Simulation summary

crystal; system; theory; remark; result
aqueous complexation reaction [Pt(C2H3N3)(H2O)3]2+ + C2H3N3 = [Pt(C2H3N3)2(H2O)2]2+ + H2O; ligand, in any protonation state: 1,2,4-triazole; ωB97M-V/SMD//B3LYP-D4 with no outer waters; "this method missed its lab check; the method's mean absolute error on like measurements is 9.3 log units"; "log10 of the association constant at 25 °C 11.4; ΔrG° at 25 °C -65.1 kJ mol⁻¹"
ligand-exchange equilibrium [Ir(H2O)6]³⁺ + C2H4NO2⁻ ⇄ [Ir(C2H4NO2)(H2O)4]²⁺ + 2 H2O in aqueous medium; ligand, in any protonation state: glycinate; r²SCAN-D4/SMD//B3LYP-D4 with 12 explicit outer waters; "the same calculation in ωB97M-V/SMD missed its lab check; the method's mean absolute error on like measurements is 2.9 log units"; log10 of the association constant at 25 °C 19.0
aqueous complexation of [Fe(H2O)6]³⁺ with the dianion C7H4O3²⁻ yielding [Fe(C7H4O3)(H2O)4]⁺ plus 2 H2O; ligand, in any protonation state: salicylate; PBE0-D3(BJ)/SMD//B3LYP-D4 with 12 explicit outer waters; "the same calculation in ωB97M-V/SMD missed its lab check; the method's mean absolute error on like measurements is 3.3 log units"; log10 of the association constant at 25 °C 19.0
aqueous complexation reaction [Bi(C2H3N3)(H2O)7]3+ + C2H3N3 = [Bi(C2H3N3)2(H2O)6]3+ + H2O; ligand, in any protonation state: 1,2,4-triazole; LC-ωPBE-D3(BJ)/SMD//B3LYP-D4 with no outer waters; "the same calculation in ωB97M-V/SMD missed its lab check; the method's mean absolute error on like measurements is 10.4 log units"; log10 of the association constant at 25 °C 0.9